First-principles data

* Si(111) with a full layer of H, one on each top Si atom, etch step (*Si)SiH2(OH) → *Si(OH) + SiH2(g) (SiH2 leaving), cell area 1.15 nm²: r2SCAN+rVV10 (remark: a structure isn't fully relaxed) zero-point energy correction to the reaction energy, products separated -0.18 eV
* conversion of adsorbed NH3 and adsorbed fluorine into adsorbed NH2 and adsorbed HF on Ru(0001): optB88-vdW//rev-vdW-DF2 (remark: the same calculation in rev-vdW-DF2 missed its lab check; a lower minimum lies just before the saddle) E_a relative to separately adsorbed reactants 0.85 eV
* reaction TaCp(NH)(CO)* → TaCp(CO)* + NH* on N-terminated ε-TaN(10-11): r2SCAN+rVV10//rev-vdW-DF2 (remark: this method puts whole depositions too far uphill) energy of reaction with all species adsorbed separately -0.59 eV
* amorphous In-Ga-Zn-O (In:Ga:Zn = 2:1:1), In atom (bonded to 5 O; 3.41 Å from the defect) at interstitial H (charge -1; as H on metal; nearest metals In at 1.7 Å, Zn at 2.3 Å, Ga at 3.0 Å, In at 3.4 Å and In at 3.4 Å): DFT-r2SCAN (remark: not checked against measurements; a learned potential made the glass; usually not the lowest form at this charge; without the cell's charged background, about 0.2 eV higher per unit of positive charge; with the core hole its sign may differ) initial-state In 1s core-level binding energy shift relative to the In average in the defect-free film -0.14 eV, In 1s binding energy shift without final-state effects, relative to the same atom in the absence of the defect 0.01 eV
* solid Sn(C12H26N2) (C12H26N2 has SMILES CC([N-]C(C)(C)C)C(C)[N-]C(C)(C)C), molecular crystal, SG P21/c, 8 f.u./primitive cell: r2SCAN+rVV10//rev-vdW-DF2 (remark: the same calculation in rev-vdW-DF2 missed its lab check on differences between like compounds) sublimation energy excluding zero-point and thermal contributions 105.0 kJ/mol, approximate solid-to-gas enthalpy change at 298 K (static energy change − 2RT) 100.0 kJ/mol
* IGZO (InGaZnO4) (P2/m, #10), Hf substituting for In next to a vacant Ga site, Ga and Zn ordered in rows, charge -2, on the In site with 6 O at 2.15 to 2.21 Å, atom: Hf with 7 O at 1.97 to 2.41 Å, part of the defect: PBEsol ΔSCF on r2SCAN geometries (remark: such values missed their lab check, which had only other elements; the frozen core may make Hf's shifts 10 to 20% too large) Hf 4f binding energy minus that of hafnium substituting for gallium in charge state +1 -0.78 eV
* ordered Hf0.5Zr0.5O2 (Pc, #7), interstitial N atom, polar orthorhombic phase, Hf and Zr in alternate (001) planes, charge -2, spin 1/2, about C1 symmetry, nucleus: Zr with 7 O at 2.08 to 2.49 Å and 1 N at 2.27 Å, 2.27 Å from the atom with the most spin: PBEsol on HSE06 geometries (remark: this charge is never the stable one) ⁹¹Zr quadrupole coupling constant C_Q -30.5 MHz, net spin within the atom's Voronoi cell 0.004 electrons
* substitutional chlorine impurity (Cl_O) in an amorphous oxide of In and Ga in the atomic ratio 1:1, O site originally coordinated by two Ga (1.88, 1.90 Å) and one In (2.18 Å), Fermi level at the CBM, referenced to ½Cl2 and ½O2: HISS (remark: a learned potential made the glass; not checked against measurements; one site in one model; may include the glass's own relaxation) formation energy in charge state +1 2.85 eV, formation energy in charge state -1 3.80 eV
* Cu(111) (clean surface), H2O adsorbed on a full inhibitor layer of ethanethiol (bound by EtSH → C2H5S* + ½ H2; 6.1 per nm²), supercell area of 1.48 nm²: RPBE//r2SCAN+rVV10 (remark: r2SCAN+rVV10 missed its lab check on layers' densities and losses) molecular adsorption energy (negative if bound) 0.06 eV
* β-Si3N4(0001) with NH2 and NH coverages of 6.0 and 6.0 nm⁻², etch step (*N)2GeF2 + HF(g) + H2O(g) → (*N)GeF3···*NH + H2O(g) (HF adding across the Ge-N back bond, with H2O as the proton's relay; once the site has reacted with 1 HF; Ge in place of the reacting Si atom; the site also has a dative bond to *NH2), in-plane cell area of 1.50 nm²: HSE06-D3(BJ)//r2SCAN+rVV10 (remark: r2SCAN+rVV10 missed its lab check on barriers; a lower adsorbed state, with the proton already passed, may exist) E_act (adsorbed reactants → TS) 0.88 eV
* 4H-SiC(1-100)/SiO2 interface structure, C atom (bonded to 3 Si at 1.79 Å; 0.0 Å from the defect's centre; 1.2 Å into the 4H-SiC from the interface) at a C dangling bond (backed by three Si) (charge -1; 1.2 Å into the 4H-SiC from the interface) in a stack: HSE06 ΔSCF (remark: atoms' shifts narrowly missed their lab check; one small model of the interface) ΔE_B(C 1s) relative to the same atom in the defect-free system -2.39 eV
* OH-terminated amorphous SiO2 (4.1 OH nm⁻²), Mo(CO)6 adsorbed on a full inhibitor layer of butanoic acid (bound by nPrCOOH + OH* → C4H7O2* + H2O; 3.4 per nm²), less one molecule per cell,, supercell area of 1.45 nm²: r2SCAN+rVV10 (remark: not checked against measurements; one patch of a glass that a learned potential made; the slab has a lower form) molecular adsorption energy (negative if bound) -0.71 eV
* tantalum disilicide (TaSi2) (P6222, #180), interstitial Na atom: optB86b-vdW on r2SCAN geometries (remark: not checked against measurements; it pushes an atom of Si off its site) E_sol(Na) vs. bulk Na 6.51 eV
* gaseous Me2S2, name: dimethyl disulfide: CCSD(T)//ωB97X-D3(BJ) vertical ionization energy 8.97 eV, adiabatic ionization energy 8.06 eV, adiabatic electron affinity 0.11 eV
* an isolated pair of neutral Ga and Cs atoms, lowest electronic state found, classical scattering by the repulsive part of the potential, Ga striking Cs at rest, by laboratory energy: scalar-relativistic r2SCAN (remark: not checked against measurements) S_n(E = 152 eV) 339 eV Å², S_n(E = 457 eV) 622 eV Å², S_n(E = 1525 eV) 1150 eV Å², S_n(E = 4574 eV) 1810 eV Å²
* substitutional nitrogen impurity (N_O) in an amorphous oxide of In and Ga in the atomic ratio 3:1, site-averaged value: DFT-HSE06 (remark: a learned potential made the glass; not checked against measurements, and a related check on crystals missed; the sites that gave a value needn't be typical) V_O filling energy per ½N2 (charge 0 vacant, -1 occupied, ε_F at the CBM, negative if energy is released) 0.47 eV
* Ga1 Hf1 Ni1 (P-62m, #189), structure optimized with r2SCAN: HSE06 + Boltzmann transport with a constant mean free path (remark: the same calculation in r2SCAN missed its lab check; may not be converged; so anisotropic that a polycrystal's value can lie far from the mean; numerically unsure, as it hardly conducts in one direction) apparent carrier concentration from the magnitude of the mean Hall coefficient at 295 K 2.31 ×10²² cm⁻³
* gas-phase reaction MoCl6 + NH3 → MoCl5(NH2) + HCl: PBE0-D3(BJ) (remark: not checked against measurements; the barrier from the reactants' complex may be much higher) single-step enthalpy of the transition state relative to separated reactants at 298 K 47.6 kJ/mol, ΔS‡ (298 K, 1 bar), one step, relative to separated reactants -126 J/(mol K)
* free-standing (001) slab of polar orthorhombic (Pca21) ZrO2 with 7 cation layers, polar axis [001], no adsorbates, faces labeled by the initial (as-cut) polarization direction: r2SCAN+rVV10 (remark: not checked against measurements; the film left that phase as it relaxed, and what it became depends on the search) mean M–(μ_2-O) bond distance on the face with positive bound charge 2.03 angstrom, average Bader charge on O atoms bonded to 2 cations at the positively polarized surface -1.28 e, mean M–(μ_3-O) bond distance on the face with positive bound charge 2.10 angstrom, average Bader charge on O atoms bonded to 3 cations at the positively polarized surface -1.33 e
* t-phase (P42/nmc) Hf0.5Zr0.5O2 with Si dopants on 3.12% of cation sites and non-charge-compensating vacancies on 1.56% of O sites, relaxed lattice parameters and positions (zero stress), one Zr16Hf15SiO63 SQS, no configurational averaging: DFT-r2SCAN (remark: the same calculation in r2SCAN+rVV10 missed its lab check; functionals disagree widely) average clamped static dielectric constant 72.9, smallest eigenvalue of the static ε_r tensor at zero strain change 20.0, intermediate principal static dielectric constant at constant strain 77.7, greatest principal value of the static relative permittivity tensor at zero strain change 121.0
* reaction MoH2Cp2* → MoH2(cyclo[CCHCHCHCH])(Cp)* + H* on Mo(110) precovered with 1.1 (Cp) per nm², A = 1.75 nm²: optB88-vdW//rev-vdW-DF2 (remark: the same calculation in rev-vdW-DF2 missed its lab check on clean surfaces' barriers; the clean surface's value is doubtful) ΔE_TS relative to the clean surface (gas-phase reference for both) 0.28 eV
* amorphous In-Ga-Zn oxide (In:Ga:Zn = 3:1:2), O atom (bonded to 2 Ga and 2 Zn at 1.86 to 2.08 Å), defect-free, quenched sample 2: HSE06 on r2SCAN geometries (remark: such values missed their lab check; a learned potential made the glass) ¹⁷O C_Q -3.43 MHz
* N occupying the oxygen site in amorphous 2:1:2 In-Ga-Zn oxide, Fermi level at the conduction band edge, reference states ½N2 and ½O2, oxygen site with original nearest neighbors Zn (1.98 Å) and In (2.08, 2.09 Å): DFT-r2SCAN (remark: a learned potential made the glass; not checked against measurements, and a related check on crystals missed; one site in one model) formation energy in charge state +1 5.31 eV, formation energy in charge state -1 4.22 eV
* amorphous In-Ga-Zn-O (In:Ga:Zn = 2:1:3), Ga atom (neighbours O at 1.81, 1.84 and 1.87 Å; H at 1.58 Å; nearest metal Zn at 2.93 Å; 1.58 Å from the defect) at interstitial H (charge -1; as H on metal; nearest metals Ga at 1.6 Å, Ga at 2.0 Å, Zn at 2.6 Å, Zn at 3.1 Å and In at 3.3 Å): DFT-r2SCAN (remark: such values missed their lab check; a learned potential made the glass; usually not the lowest form at this charge) quadrupole interaction constant C_Q of the ⁷¹Ga nucleus 8.6 MHz, quadrupole asymmetry parameter η 0.56
* amorphous In-Ga-Zn-O (In:Ga:Zn = 1:1:2), O atom (bonded to 3 In and 1 Zn at 2.03 to 2.33 Å), non-defective cell, melt-quench realization 4: DFT-r2SCAN (remark: such values missed their lab check; a learned potential made the glass) ¹⁷O C_Q -3.41 MHz, quadrupole asymmetry parameter η 0.75
* the gas-phase reaction Fe(C2Me2)(CO)4 → Fe(C2Me2)(CO)3 + CO, C2Me2: 2-butyne: ωB97M(2)//PBE0-D3(BJ) (remark: this method missed its lab check) DH_298 (bond dissociation enthalpy) 95.7 kJ/mol
* amorphous HfO2 on amorphous InGaZn4O7, mean line of the regular In atoms inside the amorphous InGaZn4O7 in a stack: PBEsol ΔSCF on HSE06 geometries (remark: one small model of the interface) offset of the In 3d binding energy, referenced to the amorphous InGaZn4O7 VBM, from the vacuum-referenced value for InCl3 vapor -10.10 eV
* interstitial H near the a-Al2O3/a-InGa3Zn2O8 interface, on the a-InGa3Zn2O8 side, 0.6 Å from interface 1, bonds: 1 O at charge +1, 1 Ga and 1 Zn at charge -1, Fermi level at the valence band maximum of a-InGa3Zn2O8, chemical potential from H2 molecules: DFT-HSE06 (remark: one site in one model; the H stays a proton, with its electrons on the stack's own atoms; not converged with the cell's size; not checked against measurements) defect formation energy in charge state 0 1.55 eV
* bare Ag(111), ordered monolayer of the thiol C6H5F9S (R-SH → RS* + ½ H2, R = 1H,1H,2H,2H-perfluorohexyl), 2.32 molecules per nm², 1 per cell: rev-vdW-DF2 (remark: this kind of calculation missed its lab check; without the metal adatoms that real thiolates bind; such tilts were far too large) chain tilt angle from the surface normal 64 deg
* gaseous IrHCl3, name: trichlorohydridoiridium: ωB97M-V//ωB97X-D3(BJ) (remark: spin-contaminated) Ir 5d weight in the hole orbital created by vertical ionization 49 %, Cl 3p weight in the hole orbital created by vertical ionization 49 %, root-mean-square orbital radius r_rms of the electron removed by vertical ionization 1.9 angstrom
* atomistic model 2 of the all-amorphous HfO2-on-SiO2 stack, O atom (bonded to 3 Hf at 1.95 to 2.25 Å; 4.6 Å into the amorphous HfO2 from the interface) in a stack: PBEsol ΔSCF on HSE06 geometries (remark: atoms' shifts narrowly missed their lab check; one small model of the interface) O 1s core-level shift with respect to the mean binding energy in the a-HfO2 interior -0.27 eV, initial-state (IS) term of the O 1s core-level shift (CLS) with the mean line inside the amorphous HfO2 taken as zero -0.25 eV, final-state term of ΔE_B(O 1s) relative to the mean line inside the a-HfO2 -0.02 eV
* a Si dangling bond (backed by three Si) near the interface of SiO2 on Si(001) (model 3), 0.9 Å into the Si from interface 2: DFT-HSE06 (remark: one site in one model; this method failed its lab check) defect effective U parameter centered on charge state 0 1.06 eV